## orthorhombic Mn2CoSn3 (Cmmm), double counting: fixed, kelvin: 600
r2SCAN+DMFT at 600 K with a fixed double counting results
magnetic ions' share of the states at the poorer edge of the gap by DMFT, taken as 0 if there is no gap or a wide band sets it: 0.00 %

## TiMn2 (P63/mmc), j: 1.0, double counting: fixed, kelvin: 600
r2SCAN+DMFT at 600 K with J = 1 eV and a fixed double counting results
magnetic ions' share of the states at the poorer edge of the gap by DMFT, taken as 0 if there is no gap or a wide band sets it: 0.00 %

## hcp Co, double counting: fixed, kelvin: 600
r2SCAN+DMFT at 600 K with a fixed double counting results
magnetic ions' share of the states at the poorer edge of the gap by DMFT, taken as 0 if there is no gap or a wide band sets it: 0.00 %

## 1:2 ordered perovskite Ba3CoNb2O9, double counting: following, kelvin: 600
r2SCAN+DMFT at 600 K results
magnetic ions' share of the states at the poorer edge of the gap by DMFT, taken as 0 if there is no gap or a wide band sets it: 7 %

## perovskite CeVO3 (Pnma), double counting: following, kelvin: 600
PBEsol+DMFT at 600 K with no 4f levels on trivalent Ce results
magnetic ions' share of the states at the poorer edge of the gap by DMFT, taken as 0 if there is no gap or a wide band sets it: 83 %

## Ruddlesden–Popper Sr4V3O10, u: 5.8, double counting: fixed, kelvin: 600
r2SCAN+DMFT at 600 K with U = 5.8 eV and a fixed double counting results
magnetic ions' share of the states at the poorer edge of the gap by DMFT, taken as 0 if there is no gap or a wide band sets it: 0.00 %

## tetragonal MnNi6As (P4/mmm), double counting: fixed, kelvin: 600
r2SCAN+DMFT at 600 K with a fixed double counting results
magnetic ions' share of the states at the poorer edge of the gap by DMFT, taken as 0 if there is no gap or a wide band sets it: 0.00 %

## Lu2Ru2O7 (Fd-3m), u: 6.0, double counting: following, kelvin: 600
PBEsol+DMFT at 600 K with U = 6 eV results
magnetic ions' share of the states at the poorer edge of the gap by DMFT, taken as 0 if there is no gap or a wide band sets it: 0.00 %

## CoZn3 (I4/mmm), double counting: fixed, kelvin: 600
r2SCAN+DMFT at 600 K with a fixed double counting results
magnetic ions' share of the states at the poorer edge of the gap by DMFT, taken as 0 if there is no gap or a wide band sets it: 0.00 %

## triclinic Co13Ir2 (P-1), double counting: fixed, kelvin: 600
r2SCAN+DMFT at 600 K with a fixed double counting results
magnetic ions' share of the states at the poorer edge of the gap by DMFT, taken as 0 if there is no gap or a wide band sets it: 0.00 %

## monoclinic MgIrO4 (P2_1/c), double counting: following, kelvin: 600
r2SCAN+DMFT at 600 K results
magnetic ions' share of the states at the poorer edge of the gap by DMFT, taken as 0 if there is no gap or a wide band sets it: 0.00 %

## perovskite SrIrO3 (Pnma), double counting: following, kelvin: 600
r2SCAN+DMFT at 600 K results
magnetic ions' share of the states at the poorer edge of the gap by DMFT, taken as 0 if there is no gap or a wide band sets it: 0.00 %